Computed values

Ru–TMM bond scission on Ru(10-11) (Ru(TMM)(CO)2* → Ru(CO)2* + TMM*), tmm: trimethylenemethane by optB88-vdW//rev-vdW-DF2 (remark: this method puts whole depositions too far uphill) → reaction energy (each species adsorbed separately) -0.34 eV